First-principles data

(112̄0)-oriented K₂HfO₃ surface [P6₃/mcm] by HSE06, as a correction to r2SCAN+rVV10 => ionization energy I from DFT-HSE06 4.62 eV, HSE06 electron affinity of the most stable surface -1.30 eV
MgNb2O6 [Pbcn], gap: HSE06 by the Bethe-Salpeter equation (on r2SCAN's bands) => BSE-calculated electron–hole binding energy of the lowest-lying spin-singlet exciton 0.926 eV, energy separation from S_1 to the first bright excitonic state 10 meV, energy difference ΔE between the first non-dark singlet state and the lowest singlet state 10 meV, total oscillator strength of the lowest bright exciton 0.15 per nm³, oscillator strength of the first bright exciton along its strongest polarization direction 0.5 per nm³, singlet–triplet energy gap ΔE_ST 319.2 meV